Simulation summary

[BEEF-vdW] tetragonal TiCoAl in I4mm, (100) facet, t_film = 5.6 Å: electron work function = 4.01 eV
[r2SCAN+rVV10] C in R-3m: unit-cell edge length a = 2.455 Å, length of lattice vector c = 20.45 Å
[EV93] cubic YW4Cu3O12 in Im-3: electronic DOS in a window of about ±0.4 eV centered on the Fermi energy = 0.466 states/eV per atom
[PBEsol] MgLa2Pd2 in P4/mbm, neutral He interstitial, 30-atom cell, from the pure elements: E_f = 1.27 eV
[r2SCAN] trigonal ordered Sn0.125Ge0.75Si0.125 in P3m1, bismuth-on-germanium substitution (site 8 of 12), sublattice concentration 1/36: unit-cell edge length a = 4.088 Å, avg. dopant–NN distance (4 neighbors) = 2.800 Å, volume change per atom = 1.833 %
[r2SCAN] orthorhombic ZrTa2N4 in Cmcm: electronic DOS in a window of about ±0.4 eV centered on the Fermi energy = 0.370 states/eV per atom
[DD-r2SCANH] monoclinic MgCd4Se2Te3 in Cm: calculated largest eigenvalue gap in the neighborhood of the Fermi level = 1.866 eV, calculated energy of the lowest unoccupied state relative to the highest occupied state = 1.866 eV
[HSE06] monoclinic NbIr in P2_1/m, (001) facet, t_film = 9.8 Å: calculated energy band gap = 0.00 eV [expt.: bulk NbIr (phase not stated): band gap 0 eV (a metal, no gap)]
[r2SCAN] monoclinic Ca5MgS6 in C2/m, (010) facet, t_film = 5.9 Å: valence band maximum below the vacuum level = 4.12 eV
[HSE06] orthorhombic TiWPt2Al4 in Pmm2, lead-on-aluminum substitution (site 2 of 4), sublattice concentration 1/16: substitution energy = 2.64 eV
[r2SCAN] tetragonal Fe5Pt2PdNi2 in P4mm, molybdenum-on-iron substitution (next to 4 Fe and 8 Ni), doped with 10% molybdenum: electronic DOS in a window of about ±0.4 eV centered on the Fermi energy = 0.742 states/eV per atom, spin polarisation in the vicinity of the Fermi level = -34.48 %, total spin magnetic moment of the cell = 31.34 Bohr magnetons, largest single-site spin moment (m_max) = 3.197 Bohr magnetons
[r2SCAN+rVV10] triclinic Cs2MnSnTe4 in P-1, copper-on-manganese substitution, sublattice concentration 1/4 (remark: doubtful: it includes the strain energy of another functional's geometry): substitution energy = 1.71 eV
[r2SCAN+D3(BJ)-ATM] KPtO6I in P312, F substituting for O, 1 in 18: total spin magnetic moment of the cell = 1 Bohr magnetons, largest single-site spin moment (m_max) = 0.215 Bohr magnetons
[r2SCAN] hexagonal NbIrIn in P-62m, (10-10) facet, t_film = 6.7 Å: electron work function = 4.35 eV
[r2SCAN+SOC] monoclinic ZrTiIr in C2/m: electronic DOS in a window of about ±0.4 eV centered on the Fermi energy = 0.727 states/eV per atom
[SevenNet-l3i5 (machine-learned potential)] LaRh3In4 in Im-3m: average volume per atom = 20.2 A^3/atom
[LDA] hexagonal Ni3AuIn2 in P-6m2: electronic DOS in a window of about ±0.4 eV centered on the Fermi energy = 0.743 states/eV per atom
[PBEsol] Pt3Cu4 in C2/m, (100) surface, 5.2 Å film: electronic DOS in a window of about ±0.2 eV centered on the Fermi energy = 0.812 states/eV per atom
[r2SCAN] hexagonal CaAu6Zn6 in P6/mmm, neutral hydrogen in an interstitial position, 39-atom simulation cell: electronic DOS in a window of about ±0.4 eV centered on the Fermi energy = 0.297 states/eV per atom
[HSE06] triclinic Sn2Ge5Se3Te4 in P1, neutral tellurium on the tin site (next to 1 Se and 5 Te), relative to the pure elements, supercell of 28 atoms (remark: doubtful: it includes the strain energy of another functional's geometry): E_f = 0.86 eV
[HSE06] Ni2Ge in P-62m: electronic DOS in a window of about ±0.4 eV centered on the Fermi energy = 0.217 states/eV per atom
[r2SCAN] CaMnGe2O7 in C2, V substituting for Ge, 1 in 6: calculated largest eigenvalue gap in the neighborhood of the Fermi level = 0.919 eV, calculated energy of the lowest unoccupied state relative to the highest occupied state = 0.919 eV
[PBEsol] Ti2RuNiSb2 in I-42d: mh* (harmonic average over directions) = 0.761 m_e, VRH shear modulus G = 66.47 GPa, VRH Young's modulus = 173.8 GPa, elastic constant C11 = 239.9 GPa, elastic constant C12 = 107.0 GPa
[HSE06] tetragonal Ti2IrRhCo2Al2 in P-4m2, neutral aluminum on the cobalt site (site 1 of 2), 32-atom simulation cell: electronic DOS in a window of about ±0.4 eV centered on the Fermi energy = 0.241 states/eV per atom, spin polarisation in the vicinity of the Fermi level = 95.01 %, total spin magnetic moment of the cell = 8 Bohr magnetons, largest single-site spin moment (m_max) = 1.648 Bohr magnetons